Computed values

With ωB97M-V//ωB97X-D3(BJ), we obtain for the metathesis reaction TiI4 + TiCl4 → TiClI3 + TiCl3I in the gas phase (remark: not checked against measurements) a relative enthalpy ΔH of the singlet TS in step 2 of 2 at 298 K (separated reactants as zero) of 15.9 kJ/mol.